DFT results

r²SCAN run on AcCsSeTe (R3m, #160), [11-20] axis strained by +1%, remaining dimensions unchanged finished: lowest zone-center optical phonon frequency (negative if imaginary) = 44.77 1/cm, one-third of the trace of the high-frequency dielectric tensor = 4.749, zero-frequency electronic refractive index (directional average) = 2.179
r²SCAN+rVV10 run on FTl (P4/nmm, #129), at 0.5 GPa finished: lowest zone-center optical phonon frequency (negative if imaginary) = 39.77 1/cm
HSE run on TiCuAl2 (R3m) finished: lowest zone-center optical phonon frequency (negative if imaginary) = 109.0 1/cm
optB88-vdW run on AsNY2 (P4/mmm, #123) finished: lowest zone-center optical phonon frequency (negative if imaginary) = -178.7 1/cm